{"formula": "SnSc₄", "sg": "Imma, no. 74", "xc": "r²SCAN", "formation energy [eV per atom]": -0.30}
{"formula": "Mg₉Si₅", "sg": "R-3c, no. 167", "xc": "r²SCAN", "mean Bader basin volume (Mg) [Å³]": 6.9, "mean Bader basin volume (Si) [Å³]": 41.9}